{"compound": "Sn3Rh6SrSb", "space_group": "P-6m2", "system": "neutral Sr vacancy, Sr-rich", "method": "r²SCAN", "E_f (unrelaxed) [eV]": 3.53, "ΔM_tot [μ_B]": 0.0}
{"compound": "Ba4Ag4Si2Te9", "space_group": "Pbam", "system": "neutral Ag vacancy, site 4g at 0.23 0.12 0, Ag-rich", "method": "r²SCAN+rVV10", "E_f (unrelaxed) [eV]": 0.14}
{"compound": "PdCaBN", "space_group": "P4/nmm", "system": "neutral B vacancy, B-rich", "method": "r²SCAN", "E_f (unrelaxed) [eV]": 3.50, "ΔM_tot [μ_B]": 0.0}
{"compound": "Zr2Te3", "space_group": "R-3", "system": "neutral Zr vacancy, Wyckoff 3a, (x, y, z) = (0, 0, 0), Zr-rich chemical potentials", "method": "r²SCAN+rVV10", "E_f (unrelaxed) [eV]": 1.32, "ΔM_tot [μ_B]": 0.0}
{"compound": "Sr6YAlB6O18", "space_group": "R-3", "system": "neutral Sr vacancy, Sr-rich", "method": "r²SCAN", "E_f (unrelaxed) [eV]": 11.04, "ΔM_tot [μ_B]": 2}
{"compound": "Co2Y3Ge3", "space_group": "Cmcm", "system": "neutral Co vacancy, Co-rich", "method": "r²SCAN", "E_f (unrelaxed) [eV]": 1.04, "ΔM_tot [μ_B]": 1.1}
{"compound": "Gd4Zr3O12", "space_group": "P-1", "system": "neutral O vacancy, site 2i at 0.17 0.43 0.57, O-rich", "method": "r²SCAN", "E_f (unrelaxed) [eV]": 6.68, "ΔM_tot [μ_B]": 0.0}
{"compound": "Ga2Hf", "space_group": "I41/amd", "system": "neutral Ga vacancy, 8e site (0, 0.25, 0.12), under Ga-rich conditions", "method": "r²SCAN", "E_f (unrelaxed) [eV]": 1.28}
{"compound": "GaIr5Mg2B2", "space_group": "P4/mbm", "system": "neutral Ir vacancy, Wyckoff 8j, x = 0.07, y = 0.21, z = 0.5, iridium-rich growth", "method": "r²SCAN", "E_f (unrelaxed) [eV]": 2.22, "ΔM_tot [μ_B]": 0.0}
{"compound": "Sc4SbSe2", "space_group": "Cmcm", "system": "neutral Sc vacancy, Wyckoff 4a, (x, y, z) = (0, 0, 0), Sc-rich chemical potentials", "method": "r²SCAN", "remark": "Another defect let the crystal relax to a form that is 6 meV per atom lower, so the crystal may be unstable, though in a metal so small a gain may come from the sampling of k-points", "E_f (unrelaxed) [eV]": 0.94, "ΔM_tot [μ_B]": 0.0}
{"compound": "TiTaC2", "space_group": "R-3m", "system": "neutral C vacancy, C-rich", "method": "r²SCAN", "E_f (unrelaxed) [eV]": 1.35, "ΔM_tot [μ_B]": 0.0}
{"compound": "InSr", "space_group": "Fdd2", "system": "neutral Sr vacancy, 16b site (0.1, 0.33, 0.76), under Sr-rich conditions", "method": "r²SCAN", "E_f (unrelaxed) [eV]": 2.27}
{"compound": "Hf2ON2", "space_group": "I4/mmm", "system": "neutral Hf vacancy, Hf-rich", "method": "r²SCAN", "E_f (unrelaxed) [eV]": 15.11, "ΔM_tot [μ_B]": 2}
{"compound": "Hf3Lu4O12", "space_group": "P-1", "system": "neutral O vacancy, 2i site at (0.17, 0.43, 0.57), O-rich conditions", "method": "r²SCAN", "E_f (unrelaxed) [eV]": 6.86, "ΔM_tot [μ_B]": 0.0}
{"compound": "Al6Ru", "space_group": "Cmcm", "system": "neutral Al vacancy, at (0, 0.36, 0.1), Wyckoff 8f, μ_Al at the Al-rich limit", "method": "r²SCAN", "E_f (unrelaxed) [eV]": 0.86, "ΔM_tot [μ_B]": 0.0}
{"compound": "Pb2ZrTiO6", "space_group": "I4mm", "system": "neutral Pb vacancy, Pb-rich", "method": "r²SCAN", "E_f (unrelaxed) [eV]": 5.46, "ΔM_tot [μ_B]": 0.0}
{"compound": "Y3ZnN", "space_group": "Pnma", "system": "neutral N vacancy, N-rich", "method": "r²SCAN", "E_f (unrelaxed) [eV]": 4.74}
{"compound": "Y7LaO12", "space_group": "I212121", "system": "neutral La vacancy, La-rich", "method": "r²SCAN", "E_f (unrelaxed) [eV]": 14.68, "ΔM_tot [μ_B]": 1}
{"compound": "BaSrTi2O6", "space_group": "I4mm", "system": "neutral Ti vacancy, Ti-rich", "method": "r²SCAN", "E_f (unrelaxed) [eV]": 17.40, "ΔM_tot [μ_B]": 2}
{"compound": "Ca3La3(BO3)5", "space_group": "P63mc", "system": "neutral B vacancy, site 2a at 0 0 0.49, B-rich", "method": "r²SCAN", "E_f (unrelaxed) [eV]": 10.49, "ΔM_tot [μ_B]": 1}
{"compound": "CuYBaS3", "space_group": "Cmcm", "system": "neutral Cu vacancy, Cu-rich", "method": "r²SCAN", "E_f (unrelaxed) [eV]": 1.35}
{"compound": "C14H28Co3N6O20P4", "space_group": "P-1", "system": "neutral H vacancy, 2i site at (0.25, 0.17, 0.82), H-rich conditions", "method": "r²SCAN+rVV10", "E_f (unrelaxed) [eV]": 1.88}
{"compound": "P-AlTi3C", "system": "neutral Al vacancy, Al-rich", "method": "r²SCAN", "E_f (unrelaxed) [eV]": 3.99, "ΔM_tot [μ_B]": 0.0}
{"compound": "Al22Mo5", "space_group": "Fdd2", "system": "neutral Al vacancy, 16b site (0.02, 0.24, 0.58), under Al-rich conditions", "method": "r²SCAN", "E_f (unrelaxed) [eV]": 2.21, "ΔM_tot [μ_B]": 0.0}
{"compound": "Al3IrY10", "space_group": "P63/mmc", "system": "neutral Y vacancy, Wyckoff 2a, (x, y, z) = (0, 0, 0), Y-rich chemical potentials", "method": "r²SCAN", "E_f (unrelaxed) [eV]": 1.46, "ΔM_tot [μ_B]": 0.0}
{"compound": "Co3Al3Si4", "space_group": "Im-3m", "system": "neutral Co vacancy, Co-rich", "method": "r²SCAN", "E_f (unrelaxed) [eV]": 2.63, "ΔM_tot [μ_B]": 0.0}
{"compound": "AlKH4P4O14", "space_group": "P-1", "system": "neutral K vacancy, K-rich", "method": "r²SCAN+rVV10", "E_f (unrelaxed) [eV]": 6.73, "ΔM_tot [μ_B]": 1}
{"compound": "Nb4GaC2P", "space_group": "P-6m2", "system": "neutral C vacancy, C-rich", "method": "r²SCAN", "E_f (unrelaxed) [eV]": 1.96, "ΔM_tot [μ_B]": 0.0}
{"compound": "SnSr2", "space_group": "Pnma", "system": "neutral Sn vacancy, Sn-rich", "method": "r²SCAN", "E_f (unrelaxed) [eV]": 3.35, "ΔM_tot [μ_B]": 1.9}
{"compound": "CuAl2-type In2Ag", "system": "neutral In vacancy, In-rich", "method": "r²SCAN", "E_f (unrelaxed) [eV]": 0.82, "ΔM_tot [μ_B]": 0.0}
{"compound": "A-site-ordered perovskite BaLaCo2O6", "space_group": "P4/mmm", "system": "neutral La vacancy, La-rich", "method": "r²SCAN+U", "E_f (unrelaxed) [eV]": 14.56, "ΔM_tot [μ_B]": 0.0}
{"compound": "AlHg2CuSe4", "space_group": "I-4", "system": "neutral Cu vacancy, Cu-rich", "method": "r²SCAN+rVV10", "E_f (unrelaxed) [eV]": 0.68}